Computed values

r2SCAN+rVV10 gives tricarbonyl(2,3-dimethylbutadiene)ruthenium adsorbed on Mo(110) with a (2×1) array of threefold-coordinated O adatoms at a coverage of 0.5 ML (1.12 nm² supercell) (remark: includes a rearrangement of the surface) a closest C···Mo contact, C of the molecule to Mo of the surface of 2.07 Å, a closest O···Mo contact, O of the molecule to Mo of the surface of 2.15 Å, a maximum C-O bond strain in the molecule on adsorption of 17 % and a net molecular charge in the adsorbed state (Bader partitioning) of -1.44 e.